Simulation summary

- Ti2FeCo3 (#166): r2SCAN states at the Fermi level 0.94 per eV per atom